{"formula": "amorphous Ga-Zn oxide (Ga:Zn = 1:1)", "case": "O atom (bonded to 1 Ga and 3 Zn; 3.92 Å from the defect) at interstitial H (charge +1; as a hydroxyl; nearest metals Zn at 2.5 Å, Ga at 2.5 Å, Zn at 2.5 Å, Zn at 2.6 Å and Ga at 2.8 Å)", "xc": "LAK on r²SCAN geometries", "remark": "such values missed their lab check; a learned potential made the glass; includes a lasting rearrangement of the glass", "¹⁷O QCC (C_Q) [MHz]": 3.91}
{"formula": "interstitially dissolved boron just under the stepped (10-15) face of ruthenium", "case": "1.0 B atoms/nm², most stable site 2.15 to 4.3 Å deep", "xc": "rev-vdW-DF2", "largest atomic displacement in the host lattice [angstrom]": 0.17, "deformation energy E_def of the host lattice [eV]": 0.90}
{"formula": "hydroxylated α-Al2O3(0001), with 15.3 bridging OH per nm²", "case": "reaction O-AlMe(OiPr)* + OH → O-Al(OH)(OiPr)* + Me (ligand's substitution by a radical; following O-H* + AlMe2(OiPr) → O-AlMe(OiPr)* + CH4; the grafted Al is bonded to one O and one OH of the surface), 1.37 nm² cell", "xc": "ωB97M-V//r²SCAN+rVV10", "remark": "not checked against measurements", "energy of reaction between isolated reactants and isolated products [eV]": -1.99, "reaction energy ΔE, separated reactants → adsorbed products (before desorption) [eV]": -2.27, "desorption energy E_des (gaseous product) [eV]": 0.28}
{"formula": "free-standing (001) slab of monoclinic (P21/c) ZrO2 with 6 cation layers", "case": "2×1 cell, bare, doped with 1 Ta for Zr and 1 N for O per 54 Å² cell, dopants in the second cation layer", "xc": "r²SCAN+rVV10", "remark": "not checked against measurements", "ΔE_sol for host + monoclinic TaON → doped host + monoclinic ZrO2 [eV per Ta]": 0.368, "doping-induced change in the vacuum level difference (dopant-side surface minus opposite surface) [eV]": 0.27}
{"formula": "bare RuAl(110)", "case": "surface Ru atom (bonded to 6 Al and 4 Ru, and to Ru of the adsorbate; level with the adsorbate-free surface's top heavy atom) beside intact adsorbed RuCp2, coverage 1.00 per nm²", "xc": "RPBE ΔSCF on r²SCAN+rVV10 geometries", "remark": "its lab check passed, but had no case like this; partly dissociated, with a bond stretched by over 18%; its calibration, in a metal, may not carry over; at best metastable, as a reacted form is lower", "Ru 3d5/2 binding energy (referenced to the Fermi level, calibrated to one measured line) [eV]": 278.87}
{"formula": "gaseous PdCl(cod)", "case": "name: chloro(1,5-cyclooctadiene)palladium", "xc": "ωB97M-V//ωB97X-D3(BJ)", "remark": "not checked against measurements", "adiabatic electron affinity (anion optimises to a rearranged structure) [eV]": 1.88}
{"formula": "single Ag interstitial in bond-switching amorphous SiO2 of ordinary density", "case": "charge 0, mean over cells' lowest sites", "xc": "DFT (r2SCAN)", "remark": "this method missed its lab check; the glass is a bond-switching model", "nearest-neighbor distance of Ag [angstrom]": 3.21}
{"formula": "reconstructed, initially clean β-Si3N4(0001) surface with 4.0 adsorbed H atoms per nm²", "case": "1.50 nm² cell", "xc": "r²SCAN+rVV10", "remark": "from a provisional projection", "H-N ICOHP (avg.), added H attached to 1 N [eV]": -8.66, "ICOBI_avg (H–N) for added H with 1 H–N bonds": 0.86}
{"formula": "hydrogen-passivated Ge(100)-2×1 surface with one hydrogen atom on each dimer atom", "case": "etch step (*Ge)2(*GeH)GeF + HCl(g) → (*Ge)2GeClF + *GeH2 (HCl breaking the Ge-Ge dimer bond), 1.28 nm² cell", "xc": "rev-vdW-DF2//r²SCAN+rVV10", "remark": "not checked against measurements", "pre-reaction adsorption energy (negative = favorable) [eV]": -0.40}
{"formula": "gas-phase reaction [AlMeCl2]2 → 2 AlMeCl2", "xc": "ωB97M-V//PBE0-D3(BJ)", "Gibbs energy change on reaction at 500 K and 1 bar [kJ mol⁻¹]": 30, "Gibbs energy change on reaction at 700 K and 1 bar [kJ mol⁻¹]": -9}
{"formula": "Cl_i defect in amorphous Ga-Zn oxide, cation ratio Ga:Zn = 5:1", "case": "charge -1, as a chloride ion, with Cl bonded to Zn at 2.24 Å, Zn at 2.45 Å", "xc": "DFT (r2SCAN)", "remark": "a learned potential made the glass", "highest harmonic vibrational frequency of the defect atoms (host fixed) [cm⁻¹]": 270, "Bader charge on that Cl atom [e]": -0.64}
{"formula": "zincblende GaAs", "sg": "F-43m", "case": "Ti_{Ga} center, charge 0, spin 1/2, about D2d symmetry, nucleus: Ga with 4 As at 2.45 to 2.46 Å, 4.04 Å from the atom with the most spin, mean of 8 alike", "xc": "r²SCAN on HSE06 geometries", "spin-up minus spin-down electron count in the atom's Voronoi cell [electrons]": 0.009}
{"formula": "missing As atom with added O near the Al2O3-on-As-terminated-GaAs(001) interface", "case": "0.7 Å into the GaAs from interface 1, the upper As-terminated (001) face of GaAs against Al2O3", "xc": "hybrid DFT (HSE06)", "remark": "one site in one model; includes a wider rearrangement of the stack; the defect moves or rebonds away from this site; not checked against measurements", "E_pass (vs. O2 molecules, E_F at GaAs midgap, exothermic if negative) [eV]": -4.88, "passivation reaction energy (negative if exothermic) from H2O, releasing H2 (Fermi level at mid-gap of GaAs) [eV]": -2.26}
{"formula": "NH2 on Cl-precovered Cu(100) c(2×2) (0.5 ML Cl, fourfold hollow sites)", "case": "coverage 0.99 per nm², intact", "xc": "r²SCAN+rVV10", "remark": "a bond of the surface opens", "Bader net charge on the adsorbed molecule or its fragments [e]": -0.40, "change in work function on adsorption (ΔΦ) [eV]": 0.09, "unsigned net spin moment of the adsorbate by Hirshfeld population analysis [μ_B]": 0.00}
{"formula": "Ni3Si", "sg": "Pm-3m", "case": "L12 structure, in tension along [100], other stresses relaxed", "xc": "RPBE", "remark": "past the first instability in r2SCAN", "true stress at 20% elongation [GPa]": 32.4, "true stress at 22.5% elongation [GPa]": 33.9, "true stress at 25% elongation [GPa]": 35.0, "true stress at 27.5% elongation [GPa]": 35.5, "true stress at 30% elongation [GPa]": 35.7, "true stress at 32.5% elongation [GPa]": 35.5}
{"formula": "hexagonal La2O3", "sg": "P-3m1", "case": "Ge_{La}-F_{O} complex, charge +1, spin 1/2, on the O site with 6 La at a mean 2.73 Å, about Cs symmetry", "xc": "PBEsol on HSE06 geometries", "remark": "this charge is never the stable one", "integrated spin density summed over all F sites [electrons]": 0.01, "integrated spin density summed over all Ge sites [electrons]": 0.38, "integrated spin density summed over all La sites [electrons]": 0.09, "integrated spin density summed over all O sites [electrons]": 0.51}
{"formula": "hydroxylated (101) face of α-cristobalite SiO2 with 4.9 OH nm⁻² present as single silanols", "case": "band of the bend of OH bonded to Hf and Si (one mode per cell) at the reacting site after the step O-HfI3* + H2S → O-HfI2(SH)* + HI (earlier: HfI4 binds at O-H and loses I as HI), 1.6 nm² cell", "xc": "DFT (PBEsol)", "remark": "not checked against measurements; the product may have lower forms; rough, from few k-points", "total in-plane IR intensity per cell (both components added) [km/mol]": 110}
{"formula": "one Ti atom adsorbed on 4% biaxially tensile-strained free-standing pristine monolayer 1H-WSe2", "xc": "RPBE on r²SCAN+rVV10 geometries", "remark": "the same calculation in r2SCAN+rVV10 missed its lab check; at its deepest site the atom has taken the place of one W, which it pushed off", "E_bind at the most favourable binding site, free-atom reference, positive when bound [eV]": 3.20}
{"formula": "Au substituting for Ta in amorphous Ta40W35Si25", "case": "mean over sites", "xc": "RPBE on r²SCAN geometries", "remark": "not checked against measurements; a learned potential made the glass; only 1 site gave a value; sites were chosen for an easy hop of the host's atom", "defect-pair binding energy with a neighbouring V_Ta (positive: attractive, negative: repulsive) [eV]": 0.22, "vacancy-mediated migration barrier into an adjacent Ta vacancy [eV]": 0.42, "activation energy of the vacancy hop relative to that of Ta itself (difference in barriers minus vacancy binding) [eV]": -0.22}
{"formula": "F on N's site with added H near the interface of Si3N4 on the polar faces of GaN", "case": "3.2 Å into the GaN from interface 1, the Ga face, (0001), of GaN against Si3N4", "xc": "hybrid DFT (HSE06)", "remark": "one site in one model; not checked against measurements", "ΔE_b (positive if bound) with respect to H_i 4.9 Å deep in the GaN, E_F at midgap(GaN) [eV]": -0.53, "binding energy of H (positive for bound) referenced to the H interstitial 4.9 Å deep in GaN, E_F at the conduction-band minimum of GaN [eV]": 1.31}
{"formula": "clean NiSi(010) slab (Miller indices referred to the Pnma cell with b shortest)", "case": "N atom (bonded to C and W, and to Si of the surface) of intact adsorbed W(NtBu)2(NMe2)2, coverage 0.44 per nm²", "xc": "r²SCAN ΔSCF on r²SCAN+rVV10 geometries", "remark": "not checked against measurements; the thin slab distorts; the surface is metastable, as it has a lower form; partly dissociated, with a bond stretched by over 18%", "core-level N 1s binding-energy shift (relative to N bonded to C and W in gaseous W(NtBu)2(NMe2)2, after adding the adsorbate-free surface's work function) [eV]": 0.08, "initial-state part of the N 1s shift (relative to N bonded to C and W in gaseous W(NtBu)2(NMe2)2, after adding the adsorbate-free surface's work function) [eV]": 2.22, "final-state (screening) part of the N 1s shift (relative to N bonded to C and W in gaseous W(NtBu)2(NMe2)2, after adding the adsorbate-free surface's work function) [eV]": -2.14}
{"formula": "CoSi2", "sg": "Fm-3m", "case": "O bound to the Si vacancy, O next to 1 Si and 2 Co, including the vacancy's formation, O taken from H2O with release of H2, removed Si referred to the pure element", "xc": "r²SCAN+rVV10 on rescaled r²SCAN geometries", "remark": "not checked against measurements", "dissolution energy neglecting zero-point vibrations [eV]": 3.38, "impurity solution energy after r2SCAN zero-point correction [eV]": 3.16}
{"formula": "a-HfO2 on a-InGaZn4O7", "case": "O atom (bonded to 1 Zn at 1.97 Å and 2 Hf at 2.00 to 2.18 Å; 3.5 Å from the defect's centre; 1.2 Å into the amorphous HfO2 from the interface) at an O vacancy (charge 0; 2.0 Å into the amorphous InGaZn4O7 from the interface) in a stack", "xc": "PBEsol ΔSCF on HSE06 geometries", "remark": "atoms' shifts narrowly missed their lab check; one small model of the interface; includes a wider rearrangement of the stack; atoms move off their sites", "O 1s chemical shift relative to the same atom in the absence of the defect [eV]": 0.77, "O 1s core-level shift in the initial-state approximation, with respect to the same atom in the absence of the defect [eV]": 0.91, "final-state contribution to the O 1s core-level shift relative to the same atom without the defect [eV]": -0.14}
{"formula": "individual Bi adatom at the Rh(111) B-step with triangular microfacets", "xc": "transition-state theory on r²SCAN+rVV10 with PBEsol's prefactor", "remark": "this method missed its lab check on barriers; the slab's magnetism may be an artefact", "Γ_hop per path for step descent at 25 °C [s⁻¹]": 4.3, "Γ_hop per path for step descent at 100 °C [s⁻¹]": 860, "Γ_hop per path for step descent at 250 °C [s⁻¹]": 360000, "Γ_hop per path for step descent at 400 °C [s⁻¹]": 1e+07}